Computed values

Q: What does DFT (PBEsol) give for the band of the Mo-O stretch of O bonded to Mo (one mode per cell) at the reacting site before the step O-MoOCl3* + NH3 → O-MoOCl2(NH2)* + HCl (earlier: MoOCl4 binds at O-H and loses Cl as HCl) on α-cristobalite SiO2(101) surface with 4.9 single silanol groups per nm² (slab model with a cell area of 1.6 nm²) (remark: not checked against measurements)?
A: The per-cell infrared absorption intensity for light polarized normal to the surface is 10 km/mol.

Q: What does RPBE//r2SCAN+rVV10 give for a rearranged form of bare C54-TiSi2(001), after adsorbing 3.8 O per nm² (in-plane supercell area: 1.57 nm2) (remark: a rebuilt layer, which a real surface needn't reach)?
A: The surface work function is 4.34 eV and the ΔΦ relative to the unmodified surface is 0.04 eV.

Q: What does r2SCAN on HSE06 geometries give for the S_C–Ti_Si complex in 4H-CSi (4H polytype, charge +1, spin 1/2, on the quasi-cubic site of C and the quasi-cubic site of Si, about Cs symmetry, nucleus: Si with 3 C at 1.84 to 1.85 Å and 1 S at 2.17 Å, 3.78 Å from the atom with the most spin, mean of 2 alike) (remark: not fully relaxed; the isotropic part lacks core polarization)?
A: The isotropic part of the ²⁹Si hyperfine tensor is -21.5 MHz and the ²⁹Si anisotropic hyperfine parameter b (with A∥ = a + 2b) is -1.67 MHz.

Task: estimate the r2SCAN on HSE06 geometries result for N on O's site next to N on O's site in cubic Y2O3 [Ia-3] (charge -1, spin 1/2, about C2 symmetry, nucleus: N with 4 Y at 2.25 to 2.35 Å, part of the defect and with the most spin, mean of 2 alike) (remark: this charge is never the stable one).
Answer: ¹⁴N quadrupole coupling constant e²qQ/h 3.53 MHz and net spin within the atom's Voronoi cell 0.462 electrons

Q: What does r2SCAN+rVV10 give for an MFM capacitor at V = 0 (film: Pca21 ZrO2 (111), both electrodes: Ru (0001)) (6 cation planes thick, hcp Ru strained to fit the film, abrupt single-domain model, polarization counted from cubic fluorite, with 1 O added for each outermost cation at its top interface, polarized toward the top interface, at the interface that the polarization points away from) (remark: not checked against measurements)?
A: The interfacial separation (outermost film cations to first electrode plane) is 2.90 Å, the rumpling of the electrode's first atomic plane is 0.17 Å, the net charge of the nearer electrode half by Bader partitioning, normalised to interface area is 1.46 e/nm², the average atoms-in-molecules (AIM) charge q(O) of the film's outermost oxygen is -1.25 e and the Δz_max of the film's O beyond its outermost cations is 0.99 Å.

Task: estimate the RPBE//r2SCAN+rVV10 result for the reaction C2H5* → H* + C2H4(g) (β-hydride elimination; the group's β H atom goes to the In atom that bore the alkyl) at two neighbouring top atoms (In-C2H5 and In-H) on otherwise H-covered InN(0001) (H on three top atoms in four, 1.30 nm² cell) (remark: not checked against measurements).
Answer: energy change of reaction, final state = separated products 0.87 eV, reaction energy to the adsorbed products, before desorption 0.79 eV and desorption energy of the gaseous product 0.08 eV

Q: What does r2SCAN on r2SCAN+rVV10 geometries give for a Ga atom (in C4H10Ga; bonded to 2 C, and to 2 O of the surface) of the adsorbed product of the step GaEt3 → GaEt2* + Et* on clean m-HfO2(-111) (coverage 0.76 × 10¹⁴ cm⁻²) (remark: the product may have lower forms)?
A: The ground-state q_Bader(Ga) is 1.44 e, the net Bader charge of the core-ionized gallium atom, core-hole charge included is 1.74 e and the number of electrons gained by the adsorbate on core-hole formation from Bader analysis, which overestimates the charge transfer is 0.25.

Q: What does harmonic transition-state theory on optB88-vdW//rev-vdW-DF2 give for the reaction CO* → C* + O* on Ru/Si-terminated CsCl-type RuSi(110) precovered with 14.4 Si per nm² (periodic surface cell of 0.97 square nanometres) (remark: the same calculation in rev-vdW-DF2 missed its lab check on clean surfaces' barriers; an adsorbed state may be short-lived; the surface itself rearranges)?
A: The log10 of the rate constant of the forward reaction in s⁻¹ at 200 °C is 1.7, the log10 of the rate constant of the forward reaction in s⁻¹ at 300 °C is 3.6 and the log10 of the rate constant of the forward reaction in s⁻¹ at 400 °C is 4.9.

Q: What does RPBE//r2SCAN+rVV10 give for the reaction InMe3 → InMe2* + Me* (dissociative adsorption) on bare InP(110) (1.47 nm² cell) (remark: not checked against measurements)?
A: The adsorption energy of the reactant before it reacts (negative values mean binding) is -0.11 eV, the energy of reaction, from isolated reactants to product is -0.45 eV and the reaction energy ΔE, separated reactants → product, at the most favorable site found is -0.51 eV.

Q: What does binary-encounter-Bethe (BEB) theory on G0W0 levels//ωB97X-D3(BJ) give for gaseous RuCl3Br (name: bromotrichlororuthenium) (remark: not checked against measurements; a ground state's spin is unsure)?
A: The Maxwellian-averaged ionization rate coefficient at an electron temperature of 2 eV is 4.7e-16 m³/s, the Maxwellian-averaged ionization rate coefficient at an electron temperature of 3 eV is 4.2e-15 m³/s, the Maxwellian-averaged ionization rate coefficient at an electron temperature of 5 eV is 2.8e-14 m³/s and the Maxwellian-averaged ionization rate coefficient at an electron temperature of 10 eV is 1.4e-13 m³/s.

Q: What does hybrid DFT (HSE06) give for the S_C–Si_C complex in diamond (C) (charge -1, spin 1/2, about Cs symmetry, nucleus: Si with 3 C at 1.72 to 1.73 Å and 1 S at 1.93 Å, part of the defect, 2.73 Å from the atom with the most spin) (remark: the isotropic part lacks core polarization)?
A: The weakest principal silicon-29 hyperfine coupling is -29.9 MHz, the ²⁹Si principal hyperfine coupling constant (intermediate in magnitude) is -31.4 MHz and the largest-magnitude principal component of A(²⁹Si) is -34.4 MHz.

Task: estimate the r2SCAN+rVV10 result for the reaction Hf* + 4 F* + 4 CH3COOH(g) → Hf vacancy + Hf(CH3COO)4(g) + 4 HF(g) at a top Hf atom (originally bonded to 6 F; already out on the surface, 6.3 Å from its lattice site) on m-HfO2(-111) fluorinated to 18.3 F per nm² (on a reconstructed surface, cell area 1.31 nm²) (remark: this method missed its lab check on which materials etch; the surface has many rebuilt forms, and lower ones may exist; the surface is metastable, as it has a lower form).
Answer: ΔE_rxn per atom removed (overall reaction) 2.83 eV